At the BLYP level, a neutral In vacancy in Zr4InC2Se in P-6m2 (32-atom cell) shows a D(E) averaged from about 0.4 eV below to about 0.4 eV above EF of 0.370 states/eV per atom. At the PBEsol level, Cu10In5B5AsS19 in P1 (remark: doubtful: the moment doesn't fit the electron count, so bands are partly filled on this k-mesh) shows a highest spin moment of any atom of 0.101 μB. According to MACE-MPA-0+D3(BJ) (machine-learned potential), Se incorporated on the S sublattice in KInS in No. 63 (1 of 12 replaced) has a substitution energy of 0.2 eV. According to r2SCAN, the (100) surface of Ti3Bi in I4/mcm (10.7 Å film) has a D(E) averaged from about 0.2 eV below to about 0.2 eV above EF of 1.240 states/eV per atom. At the MACE-MPA-0 (machine-learned potential) level, a neutral Al-site vacancy (next to 10 Al and 1 Mn) in MnCoAl12 in No. 38 (42-site supercell, all Δμ = 0 relative to the elemental phases) shows an E_form of 0.5 eV. According to mBEEF, Sb incorporated on the Bi sublattice in MoBiF6 in No. 148 (1 of 4 replaced) (remark: doubtful: it includes the strain energy of another functional's geometry) has a substitution energy of 0.6 eV. At the HSE06 level, the (101) facet of ordered Sn0.5Ge0.5Se2 in No. 112 (10.1 Å thick film) shows an E_surf of 0.2 J m⁻². According to r²SCAN+SOC, a neutral Ba-site vacancy (next to 1 Ag and 2 Rh) in Ba8Rh3Ag in No. 166 (24 atoms/cell) has a D(E) averaged from about 0.4 eV below to about 0.4 eV above EF of 0.658 states/eV per atom.